Formula	System	Theory	Remark	Result
amorphous SiO2 with a surface OH density of 4.1 nm⁻²	etch step (*O)2SiF2 + HBr(g) → (*O)SiBrF2 + *OH (HBr breaking the Si-O back bond; once the site has reacted with 1 HF), at the Si that starts bonded to F at 1.57, F at 1.58, O at 1.60 and O at 1.61 Å, whose 1.61 Å bond breaks, 1.45 nm² cell	HSE06-D3(BJ)//r2SCAN+rVV10	r2SCAN+rVV10 missed its lab check on barriers; one patch of a glass that a learned potential made; one site of one small amorphous model; the surface is metastable, as it has a lower form	forward barrier from the adsorbed state 1.37 eV; barrier height relative to the separated reactants 0.90 eV; reverse activation energy 0.89 eV
Si(100)-(2×1), with one Cl on each dimer atom	etch step (*Ge)2(*SiCl)SiCl + Cl(g) → (*Ge)2SiCl2 + *SiCl• (Cl• breaking the Si-Si dimer bond; Ge in place of two of the site's Si neighbours), 1.18 nm² cell	r2SCAN+rVV10	this method missed its lab check on barriers; a structure isn't fully relaxed; its electronic state is in doubt; other bonds change too; semilocal DFT tends to lower or remove radicals' barriers; the etchant has already bound at the start; the path was followed in a higher electronic state; the saddle may be that of another motion	forward barrier measured from an intermediate 0.37 eV; maximum energy climb along the reaction path, from any state to a later one 0.37 eV
amorphous Si3N4 with surface densities of 4.3 NH2 and 4.3 NH per nm²	reaction NH2* + nPrCOOH → C4H7O2* + NH3 (nPrCOOH = butanoic acid), 1.16 nm² cell	HSE06-D3(BJ)//r2SCAN+rVV10	r2SCAN+rVV10 missed its lab check on barriers; its edge-sharing tetrahedra may be unusually reactive; one patch of a glass that a learned potential made; the slab has a lower form	activation energy E_a referenced to the adsorbed state 1.00 eV; TS energy relative to separated reactants -0.19 eV
otherwise clean Si(001) 2×1 surface with one Ge atom in the nearest equivalent outermost-layer site not bonded to the site	reaction SiH2Cl* → SiH2* + Cl* (decomposition of an adsorbed fragment; the group's Cl moves to a surface Si atom that is three or more bonds from its site, and its Si atom bonds to a surface Si atom that is two bonds from its site) at the two atoms of one dimer (Si-SiH2Cl and Si-Cl), 2.36 nm² cell	rev-vdW-DF2//r2SCAN+rVV10	r2SCAN+rVV10 missed its lab check on barriers; the path was followed in a higher electronic state	activation energy barrier (E_a) 0.66 eV; reverse activation energy 1.06 eV
hydroxylated m-ZrO2(-111) with 4.5 bridging OH groups per nm²	reaction O-H* + O-Hf(C5H5)(NMe2)2* → (O)2Hf(C5H5)(NMe2)* + HNMe2 (later ligand exchange; following O-H* + HfCp(NMe2)3 → O-Hf(C5H5)(NMe2)2* + HNMe2; the grafted Hf is bonded to two O of the surface), 1.33 nm² cell	HSE06-D3(BJ)//r2SCAN+rVV10	r2SCAN+rVV10 missed its lab check on barriers	activation energy barrier (E_a) 0.43 eV; reverse reaction barrier relative to the adsorbed product state 0.47 eV; energetic span of the reaction path, desorption included (largest rise from any state to a later one) 0.45 eV
amorphous Al2O3 with 7.2 OH/nm²	reaction CHO2* + H* → HCOOH at a full inhibitor layer of HCOOH (bound by HCOOH + OH* → CHO2* + H2O; 4.5 per nm²), 1.11 nm² cell	HSE06-D3(BJ)//r2SCAN+rVV10	r2SCAN+rVV10 missed its lab check on layers' densities and losses; one patch of a glass that a learned potential made; other bonds change too; the slab has a lower form	kinetic barrier 1.13 eV; reaction energy ΔE, products in the adsorbed state 1.01 eV; reaction energy ΔE, products fully separated 1.52 eV; byproduct desorption energy, E_des 0.51 eV
W(110), with half a layer of O in threefold hollows (2×1)	etch step *W + *OH + HCl(g) → *W-Cl + H2O(g) (HCl turning OH into H2O; once the site has reacted with 1 HCl), 1.13 nm² cell	rev-vdW-DF2//r2SCAN+rVV10	not checked against measurements; a lower path may exist	activation energy E_a, referenced to the adsorbed state 0.32 eV; TS energy relative to separated reactants -0.13 eV; activation energy of the reverse reaction, measured from the adsorbed products 0.62 eV
bare monoclinic HfO2(-111)	ligand transfer O* + NbF5 → O-NbF4* + F*, which hands F to a top Hf atom (originally bonded to 6 O), 1.31 nm² cell	RPBE//r2SCAN+rVV10	not checked against measurements; a higher saddle may lie on the way	activation energy E_a, referenced to the adsorbed state 0.45 eV; TS energy relative to separated reactants -1.27 eV; reverse activation energy 0.11 eV
zinc-blende ZnS(110), with one H2S for each top Zn, a third of them split into SH and H	reaction S-H* + MoO2Cl2 → S-MoO2Cl* + HCl (first ligand exchange), 1.22 nm² cell	ωB97M-V//r2SCAN+rVV10	r2SCAN+rVV10 missed its lab check on barriers; the reference surface relaxed to a lower form	E_a (relative to the adsorbed state) 0.94 eV; transition state energy with respect to the isolated reactants 0.06 eV; reverse reaction barrier relative to the adsorbed product state 0.71 eV; energetic span of the reaction path, desorption included (largest rise from any state to a later one) 0.94 eV
bare Ru(0001)	reaction SiMe2(NMe2)2 → SiMe2(NMe2)* + NMe2* (SiMe2(NMe2)2 = bis(dimethylamino)dimethylsilane), 1.01 nm² cell	r2SCAN+rVV10	this method missed its lab check on barriers	activation energy E_a referenced to the adsorbed state 0.61 eV; TS energy relative to separated reactants -1.46 eV
amorphous Ta2O5 with 4.7 OH/nm²	reaction O-H* + Mo(NtBu)2(NMe2)2 → O-Mo(NtBu)(NHtBu)(NMe2)2* (Mo(NtBu)2(NMe2)2 = bis(tert-butylimido)bis(dimethylamido)molybdenum), 1.27 nm² cell	HSE06-D3(BJ)//r2SCAN+rVV10	r2SCAN+rVV10 missed its lab check on barriers; a lower, reacted state exists; crowded by its periodic images; one patch of a glass that a learned potential made; the slab has a lower form	activation energy E_a referenced to the adsorbed state 0.70 eV
TiN(100) (clean surface)	reaction MoOCl4 → MoOCl3* + Cl* at a full inhibitor layer of butylphosphonic acid (bound by BuPO3H2 → PC4H10O3* + ½ H2; 5.6 per nm²), 1.78 nm² cell	optB88-vdW//r2SCAN+rVV10	not checked against measurements; a surface atom is drawn up, over an unknown barrier; from a constrained structure, not a true saddle; its electronic state is in doubt; the adsorbed precursor is ionized, so this holds only at about one per cell	activation energy E_a referenced to the adsorbed state 6.21 eV